Simulation summary

* a-InGaZnO4 (cooling rate 3 K/ps), In atom (bonded to 6 O; 3.75 Å from the defect) at interstitial H (charge -1; as H on metal; nearest metals Zn at 1.7 Å, Zn at 1.9 Å, In at 2.2 Å, Ga at 2.7 Å and Ga at 3.1 Å): LAK on r2SCAN geometries (remark: such values missed their lab check, which had only other elements; a learned potential made the glass; usually not the lowest form at this charge; includes a lasting rearrangement of the glass) ¹¹⁵In nuclear quadrupole coupling constant (C_Q) 158 MHz